Simulation summary

crystal, symmetry, method, net magnetization [Bohr magnetons per atom]
Tl3YF6, "Fm-3m, #225", HSE06 hybrid DFT, 0.00
BaZr(AsO4)2, "C2/m, #12", r²SCAN+rVV10, 0.00
Mg6PdPt, "P4/mmm, #123", r2SCAN meta-GGA, 0.00
ZrCo2Si2, I4/mmm, r2SCAN meta-GGA, 0.00
PbGe2Br6, "P-31m, #162", r²SCAN+rVV10, 0.00
CaMgZn4, "F-43m, #216", r2SCAN meta-GGA, 0.00
gallium oxide, "C2, #5", r2SCAN meta-GGA, 0.00
beta-boron oxide, "Cmc21, #36", DFT (PBEsol), 0.00
Sr(IO3)2, Fdd2, r²SCAN+rVV10, 0.00
Hg4TaCl6, "Pm, #6", r²SCAN+rVV10, 0.00
aluminum monoselenide, "Pnnm, #58", r2SCAN meta-GGA, 0.00
LiScMgSb2, "P3m1, #156", r2SCAN meta-GGA, 0.00